Computed values

Formula, System, Functional, Remark, Result
gas-phase reaction GeH2(NMe2)2 → GeH2(NMe2) + NMe2, -, PBE0-D3(BJ), not checked against measurements, bond strength as the dissociation enthalpy at T = 298 K 276.0 kJ mol⁻¹; ΔS_rxn at 298 K and 1 bar 196 J/(mol K)
gas-phase reaction WCl4(OH)2 → WCl4(OH) + OH, -, ωB97M-V//PBE0-D3(BJ), not checked against measurements, bond strength as the dissociation enthalpy at T = 298 K 271.4 kJ mol⁻¹; Gibbs free energy change of the reaction at 298 K and 1 bar 220 kJ mol⁻¹; Gibbs free energy change of the reaction at 500 K and 1 bar 185 kJ mol⁻¹; Gibbs free energy change of the reaction at 700 K and 1 bar 151 kJ mol⁻¹
gas-phase reaction IrCp(CO)(NCMe) → IrCp(CO) + MeCN, NCMe: acetonitrile, r2SCAN-D4//PBE0-D3(BJ), not checked against measurements; a ground state's spin is unsure, bond strength as the dissociation enthalpy at T = 298 K 158.8 kJ mol⁻¹
gas-phase reaction BCl2(OPh) → BCl2 + OPh, -, r2SCAN-D4//PBE0-D3(BJ), not checked against measurements, bond strength as the dissociation enthalpy at T = 298 K 446.3 kJ mol⁻¹